First-principles data

formula	space group	case	theory	remark	result
Al2AgNiRu2	P4mm	pressurized to 5 GPa	DFT-r2SCAN	-	density of states within about 0.4 eV of the Fermi level 0.766 states/eV per atom
MnFe2MgN	P4/mmm	-	DFT-HSE06	-	net moment 1.64 μB/atom
Ti3Fe4Si	Im-3m	-	DFT-r2SCAN	-	density 6.851 g/cm³; mean distance to the nearest neighbour 2.496 Å; lattice constant a 5.764 Å; mean distance from the Ti site to its 8 nearest neighbours 2.496 Å
Ge3Si3N8	R3	[0001] axis strained uniaxially by -3%	DFT-r2SCAN	-	calculated smallest direct gap 3.660 eV
Cd2SiGeP3Bi	P1	-	DFT-r2SCAN	-	energy of formation -0.07 eV/atom
Sn3PtS7Te	R3m	+1% uniaxial strain along [0001]	DFT-r2SCAN	-	volume 24.5 Å³/atom
Ti2HfP4	Immm	-	DFT-r2SCAN	-	lowest optical phonon at the zone centre (negative if imaginary) 65.51 cm⁻¹
GaInMn2La6S14	P3	spin-unpolarized	DFT-r2SCAN	doubtful: two programs disagree under PBEsol	energy relative to the ferromagnetic start 1987 meV per Mn atom
ZnSc2LaN	P4/mmm	-	DFT-r2SCAN	-	bulk modulus 88 GPa
PbGeSi4N8	Pm	-	DFT-r2SCAN	-	mean electron mass 0.56 m_e
GaAl2Ir3Sr3Ba3	Cm	[010] axis strained uniaxially by +0.8%	DFT-r2SCAN	-	lattice constant a 7.460 Å; lattice constant b 13.09 Å; lattice constant c 9.017 Å; density 5.405 g/cm³; mean distance to the nearest neighbour 2.890 Å; shortest distance from Al to its first shell of neighbours 2.485 Å
Ga5FeTa	P4/mmm	-	DFT-r2SCAN	-	density 9.168 g/cm³; mean distance to the nearest neighbour 2.516 Å; lattice constant a 4.037 Å; lattice constant c 6.505 Å; mean distance from the Ta site to its 12 nearest neighbours 2.828 Å
In4GaP4Bi	R3m	-	PET-MAD-S 1.6 (machine-learned potential)	-	shear modulus (Hill average) 25.50 GPa; Young's modulus (Hill average) 66.85 GPa; elastic constant C11 94.38 GPa; elastic constant C12 41.16 GPa; elastic constant C13 37.07 GPa; elastic constant C33 111.2 GPa
Cu2MoBr6	R-3	on the lattice of Cu2MoCl6	r2SCAN+rVV10	-	net moment 0.22 μB/atom
VWS4	Cm	-	r2SCAN+rVV10	-	density of states within about 0.2 eV of the Fermi level 0.435 states/eV per atom
rhenium diboride (ReB2)	P6_3/mmc	-	PET-OMAD-S (machine-learned potential)	-	volume 8.8 Å³/atom